{"formula": "3C-GaP", "case": "N_P–Mg_Ga complex, charge -1, atom: Ga with 1 N at 2.00 Å and 3 P at 2.38 to 2.42 Å, 2.0 Å from the defect", "xc": "r²SCAN", "Bader charge of Ga (ground state) [e]": 0.98, "change in the Bader charge of Ga (from the perfect crystal) [e]": 0.18}
{"formula": "hydroxylated (010) face of beta-Ga₂O₃ bearing 5.8 terminal and 5.8 bridging OH groups per square nanometer", "case": "surface Ga atom (bonded to 5 O, and to Cl of the adsorbate; 1.8 Å below the adsorbate-free surface's top heavy atom) beside the adsorbed product of the step O-H* + AlCl3 → O-AlCl2* + HCl, areal coverage of 0.73 per square nanometer", "xc": "r²SCAN on r²SCAN+rVV10 geometries", "remark": "the product may have lower forms", "Bader charge of Ga (ground state) [e]": 1.96, "Bader charge of Ga (with the core hole, counting its charge) [e]": 2.34}
{"formula": "pristine GaN (10-10) facet", "case": "surface Ga atom (bonded to 3 N, and to O of the adsorbate; level with the adsorbate-free surface's top heavy atom) beside intact adsorbed iPrOH, areal coverage of 1.01 per square nanometer", "xc": "r²SCAN on r²SCAN+rVV10 geometries", "remark": "at best metastable, as a reacted form is lower", "Bader charge of Ga (ground state) [e]": 1.65, "Bader charge of Ga (with the core hole, counting its charge) [e]": 1.98}